Computed values

Task: estimate the diffusion Monte Carlo on cohesion (with LDA's fixed nodes) result for Mg19SiN10S2 in #194.
Answer: DMC cohesive energy 3.57 eV/atom

Task: estimate the r2SCAN+rVV10 result for NbVO4F2 in #4.
Answer: volumetric mass density 3.92 g cm⁻³, decomposition energy ΔE_d (compound minus competing phases) 64 meV/atom and cohesive energy per atom 5.95 eV/atom

Task: estimate the r²SCAN result for Zn2AuInO4 in #166.
Answer: heat of formation -1.41 eV/atom

Q: What does HSE give for Ge2TcO6 in #58?
A: The heat of formation is -1.64 eV/atom.

Q: What does GGA-PBEsol give for Sc5Ni2Sb in I4/mcm?
A: The modulus of rigidity (G) is 24 GPa and the E is 65 GPa.

Q: What does HSE give for YCu3O3 in #13?
A: The cell volume per atom is 14.0 Å³/atom.

Task: estimate the r²SCAN result for a TcAs4(001) slab in #15.
Answer: work function 5.09 eV

Q: What does r²SCAN give for PdHf2O5 in #5?
A: The net spin moment is 0.00 μB/atom.

Task: estimate the r²SCAN result for Co2ZnAl in #225.
Answer: incompressibility 159 GPa

Q: What does r²SCAN give for a NiTh4N4(111) slab in #129 (without spin polarization)?
A: The specific surface energy is 1.42 J m-2.

Task: estimate the r²SCAN result for KTa10W40Te10 in #87.
Answer: volumetric mass density 14.20 g cm⁻³, decomposition energy ΔE_d (compound minus competing phases) 164 meV/atom, cohesive energy per atom 6.92 eV/atom and Fermi-level density of states 0.63 per eV per atom

Task: estimate the r²SCAN result for Fe3Pd4Al8 in #139.
Answer: heat of formation -0.58 eV/atom

Task: estimate the r²SCAN result for In2HfO5 in #15.
Answer: volumetric mass density 7.77 g cm⁻³, decomposition energy ΔE_d (compound minus competing phases) 87 meV/atom and cohesive energy per atom 5.67 eV/atom

Task: estimate the r²SCAN result for ZnAl2B2ON4 in #4.
Answer: volumetric mass density 3.67 g cm⁻³, decomposition energy ΔE_d (compound minus competing phases) 124 meV/atom and cohesive energy per atom 5.73 eV/atom

Q: What does r²SCAN give for TbTiVN4 in #62 (remark: 4f moments left out)?
A: The net spin moment is 0.00 μB/atom.

Q: What does r²SCAN give for Mg2ZrO4 in #166?
A: The cell volume per atom is 11.3 Å³/atom.